At the PET-OMat-S (machine-learned potential) level, Al1 Mg2 Ru1 (space group Cmcm, no. 63) shows a cell volume per atom of 18 A^3/atom.
At the GGA-PBEsol level, RhGa4 (space group P-421c) shows a cell volume per atom of 16 A^3/atom.
At the r²SCAN+D3(BJ) level, Ca2 Mg3 Y1 (space group P4/mmm, no. 123) shows a cell volume per atom of 29 A^3/atom.
At the r²SCAN level, Cu1 O4 Ru1 (space group P2₁/c, no. 14) shows a cell volume per atom of 10 A^3/atom.
According to LDA, Ir1 Ni1 Si1 (space group P4/nmm, no. 129) has a cell volume per atom of 12 A^3/atom.
At the rev-vdW-DF2 level, Po1 S1 Sr2 (space group P4/mmm, no. 123) shows a cell volume per atom of 34 A^3/atom.
At the HSE level, Ba3 Ra1 Te4 (space group Pm3̄m, no. 221) shows a cell volume per atom of 45 A^3/atom.
According to r²SCAN+rVV10, Au1 H1 La1 P1 (space group P3m1, no. 156) has a cell volume per atom of 18 A^3/atom.
At the GGA-PBEsol level, Cu5 Sc1 Y4 (space group P4/mmm, no. 123) shows a cell volume per atom of 19 A^3/atom.
According to PET-OMAD-S+D3(BJ) (machine-learned potential), Cd2 S2 Te1 Zn1 (space group P3m1, no. 156) has a cell volume per atom of 25 A^3/atom.
At the r²SCAN+SOC level, Ga1 Ru2 W1 (space group P4/mmm, no. 123) shows a cell volume per atom of 14 A^3/atom.
At the SevenNet-l3i5 (machine-learned potential) level, Au1 Nb3 Ta2 (space group Cmmm, no. 65) shows a cell volume per atom of 18 A^3/atom.